First-principles data

r²SCAN gives MgFe6P4 (P-6m2) a worst-axis ρ<sub>0λ</sub> of 41.9 ×10⁻¹⁶ Ω m² and a spin polarisation of the current of -44 %.
r²SCAN gives CaNiPN (P4/nmm, tetragonal) a worst-axis ρ<sub>0λ</sub> of 65.4 ×10⁻¹⁶ Ω m².
r²SCAN predicts that MgNb<sub>4</sub>Rh<sub>5</sub> (P4/mmm, tetragonal) has a worst-axis ρ<sub>0λ</sub> of 9.91 ×10⁻¹⁶ Ω m².
r²SCAN predicts that Pd<sub>6</sub>Zn<sub>2</sub>As (P4<sub>2</sub>/mnm, tetragonal) has a worst-axis ρ<sub>0λ</sub> of 15.0 ×10⁻¹⁶ Ω m².
r²SCAN predicts that SrIr<sub>4</sub>In<sub>6</sub> (I-42m, tetragonal) has a worst-axis ρ<sub>0λ</sub> of 28.9 ×10⁻¹⁶ Ω m².
r²SCAN gives CrRh4Al3 (Pmmm) a worst-axis ρ<sub>0λ</sub> of 28.1 ×10⁻¹⁶ Ω m².
r²SCAN predicts that YMg<sub>3</sub>Ag<sub>2</sub> (P6/mmm, hexagonal) has a worst-axis ρ<sub>0λ</sub> of 20.3 ×10⁻¹⁶ Ω m².
r²SCAN predicts that BaPd<sub>4</sub>In<sub>4</sub> (I4/m, tetragonal) has a worst-axis ρ<sub>0λ</sub> of 25.9 ×10⁻¹⁶ Ω m².
r²SCAN gives V<sub>6</sub>W<sub>3</sub>Ru (P2<sub>1</sub>/m, monoclinic) a worst-axis ρ<sub>0λ</sub> of 11.0 ×10⁻¹⁶ Ω m².
r²SCAN predicts that Sc6Ir5Al (Immm) has a worst-axis ρ<sub>0λ</sub> of 111 ×10⁻¹⁶ Ω m².
r²SCAN predicts that Ag<sub>2</sub>CuS<sub>2</sub> (Immm, orthorhombic) has a worst-axis ρ<sub>0λ</sub> of 94.2 ×10⁻¹⁶ Ω m².
r²SCAN predicts that TaW<sub>2</sub>Si<sub>6</sub> (C222, orthorhombic) has a worst-axis ρ<sub>0λ</sub> of 51.6 ×10⁻¹⁶ Ω m².
r²SCAN predicts that Yb<sub>5</sub>Pd<sub>2</sub> (C2/c, monoclinic) has a worst-axis ρ<sub>0λ</sub> of 43.2 ×10⁻¹⁶ Ω m².
r²SCAN gives Dy<sub>3</sub>Zn<sub>11</sub> (Immm, orthorhombic) a worst-axis ρ<sub>0λ</sub> of 22.5 ×10⁻¹⁶ Ω m².
r²SCAN gives Ba5AgAu4 (P4/mmm) a worst-axis ρ<sub>0λ</sub> of 13.6 ×10⁻¹⁶ Ω m².
r²SCAN gives Hf<sub>3</sub>MoZn<sub>2</sub> (Cmmm, orthorhombic) a worst-axis ρ<sub>0λ</sub> of 25.4 ×10⁻¹⁶ Ω m².
r²SCAN predicts that Ca<sub>5</sub>Ga<sub>5</sub>Sn (P-6m2, hexagonal) has a worst-axis ρ<sub>0λ</sub> of 39.1 ×10⁻¹⁶ Ω m².
r²SCAN predicts that TiTa<sub>2</sub>Sn (Cmcm, orthorhombic) has a worst-axis ρ<sub>0λ</sub> of 31.0 ×10⁻¹⁶ Ω m².
r²SCAN gives Fe3Co4Ge2 (P-3m1) a worst-axis ρ<sub>0λ</sub> of 14.8 ×10⁻¹⁶ Ω m² and a spin polarisation of the current of 89 %.
r²SCAN gives TaNbMn (I4mm, tetragonal) a worst-axis ρ<sub>0λ</sub> of 19.6 ×10⁻¹⁶ Ω m².
r²SCAN gives MgTiIn (Pmmn) a worst-axis ρ<sub>0λ</sub> of 50.9 ×10⁻¹⁶ Ω m².
r²SCAN predicts that Zr<sub>3</sub>Fe<sub>4</sub>As<sub>4</sub> (Pm, monoclinic) has a worst-axis ρ<sub>0λ</sub> of 128 ×10⁻¹⁶ Ω m².
r²SCAN gives Nb<sub>2</sub>VSi<sub>6</sub> (C222, orthorhombic) a worst-axis ρ<sub>0λ</sub> of 21.3 ×10⁻¹⁶ Ω m².
r²SCAN predicts that CoAl3 (P63/mmc) has a worst-axis ρ<sub>0λ</sub> of 24.6 ×10⁻¹⁶ Ω m².